DFT results

[r2SCAN ΔSCF] InGaZnO4 with an amorphous structure, In atom (with a share of the trapped electrons; neighbours O at 2.09, 2.19, 2.24, 2.42 and 2.45 Å; nearest metal Zn at 2.76 Å; 4.7 Å from the defect) at interstitial H (charge -1; as a hydroxyl; nearest metals Zn at 2.4 Å, Ga at 2.5 Å, Ga at 2.7 Å, Zn at 2.9 Å and Zn at 2.9 Å) (remark: not checked against measurements; a learned potential made the glass; it may ionize in a larger cell; metals trap two of the electrons, and in HSE06 such forms are almost never as stable as charge +1; without the cell's charged background, about 0.2 eV higher per unit of positive charge): In 3d chemical shift in binding energy, referenced to the average of all In sites in the defect-free film = -0.75 eV
[LAK ΔSCF on r2SCAN geometries] amorphous In-Ga-Zn oxide (In:Ga:Zn = 2:1:2), In atom (neighbours O at 2.10, 2.12, 2.13, 2.14 and 2.18 Å; nearest metal Zn at 2.97 Å; 2.17 Å from the defect) at an O vacancy (charge +2; the missing O was bonded to 3 In; nearest metals In at 2.2 Å, In at 2.9 Å, In at 3.0 Å, Zn at 3.1 Å and Ga at 3.6 Å) (remark: not checked against measurements; a learned potential made the glass; without the cell's charged background, about 0.2 eV higher per unit of positive charge): In 3d chemical shift in binding energy, referenced to the average of all In sites in the defect-free film = 0.44 eV
[LAK ΔSCF on r2SCAN geometries] In2O3 with an amorphous structure, In atom (neighbours O at 2.15, 2.18, 2.19 and 2.42 Å; H at 1.80 Å; nearest metal In at 3.19 Å; 1.8 Å from the defect) at an O vacancy holding two H (charge +2; as one H on metal and a hydroxyl; the missing O was bonded to 4 In; nearest metals In at 2.0 Å, In at 2.3 Å, In at 2.4 Å, In at 3.0 Å and In at 3.7 Å) (remark: not checked against measurements; a learned potential made the glass; without the cell's charged background, about 0.2 eV higher per unit of positive charge): In 3d chemical shift in binding energy, referenced to the average of all In sites in the defect-free film = 0.33 eV
[LAK ΔSCF on r2SCAN geometries] amorphous In-Ga mixed oxide with a molar In-to-Ga ratio of 3:1, In atom (neighbours O at 2.06, 2.26, 2.30, 2.37 and 2.40 Å; H at 1.73 Å; nearest metal Ga at 2.94 Å; 1.73 Å from the defect) at an O vacancy holding one H (charge +1; as H on metal; the missing O was bonded to 4 In; nearest metals In at 2.1 Å, In at 2.2 Å, In at 2.3 Å, In at 3.0 Å and Ga at 3.3 Å) (remark: not checked against measurements; a learned potential made the glass; without the cell's charged background, about 0.2 eV higher per unit of positive charge): In 3d chemical shift in binding energy, referenced to the average of all In sites in the defect-free film = 0.42 eV